First-principles data

r2SCAN+U+rVV10 run on VAsO4F (Pmmn) finished: density ρ = 3.73 g/cm^3
r²SCAN run on AgBiF4 (I4_1/amd) finished: density ρ = 7.18 g/cm^3, energy relative to the most stable decomposition products = 17 meV per atom, crystal binding energy relative to isolated atoms = 3.56 eV/atom